monoclinic HfO₂, C_O-Ta_Hf pair, lowest formation energy configuration for each q | DFT-r2SCAN (remark: the supercell may bias an open shell's anisotropy; not checked against measurements) | change in formation energy per unit tensile biaxial strain in the (001) plane for charge state -2 with the Fermi level at the valence band maximum -89 meV/% | formation energy strain slope, uniaxial tension ∥ [100], q = -2, EF − E_VBM = 0 -123 meV/%
MgO, Na_Mg-Ti_Mg pair, lowest formation energy configuration for each q | DD-r²SCAN (remark: the supercell may bias an open shell's anisotropy; not checked against measurements) | lowest (most negative or least positive) strain derivative of the formation energy among defect orientations, (001) biaxial tension, charge state -1, Fermi level at the valence band maximum -159 meV/% | max. slope of formation energy vs. (001) biaxial tensile strain across orientational variants of the defect, q = -1, EF = VBM -120 meV/% | dE_f/dε for uniaxial stress ∥ [110] (ε > 0 in tension, q = -1, EF = E_VBM, min. over orientations) -74 meV/% | upper limit over orientations of the formation energy vs. tensile strain slope, uniaxial stress along [110], charge -1, Fermi energy at the valence band edge -53 meV/%